DFT results

Formula  System  Functional  Remark  Result
amorphous indium zinc oxide with an atomic In:Zn ratio of 5:1  In atom (bonded to 6 O; 3.29 Å from the defect) at interstitial H (charge -1; as H on metal; nearest metals In at 1.9 Å, In at 2.0 Å, In at 2.9 Å, In at 3.1 Å and In at 3.3 Å)  HSE06 on r2SCAN geometries  such values missed their lab check, which had only other elements; a learned potential made the glass; usually not the lowest form at this charge; includes a lasting rearrangement of the glass  quadrupole coupling C_Q of ¹¹⁵In -137 MHz
a-InGaZnO (In:Ga:Zn = 10:1:1)  In atom (neighbours O at 2.08, 2.12, 2.14, 2.17 and 2.26 Å; nearest metal Zn at 2.92 Å; 2.4 Å from the defect) at an O vacancy (charge +2; the missing O was bonded to 4 In; nearest metals In at 2.1 Å, In at 2.4 Å, In at 2.4 Å, In at 2.7 Å and In at 3.6 Å)  LAK on r2SCAN geometries  such values missed their lab check, which had only other elements; a learned potential made the glass  quadrupole coupling C_Q of ¹¹⁵In -239 MHz; field-gradient asymmetry η 0.29
amorphous indium gallium oxide with an atomic In:Ga ratio of 2:1  In atom (bonded to 6 O at 2.08 to 2.45 Å), defect-free, melt-quenched sample 7  r²SCAN  such values missed their lab check, which had only other elements; a learned potential made the glass  quadrupole coupling C_Q of ¹¹⁵In 172 MHz; field-gradient asymmetry η 0.68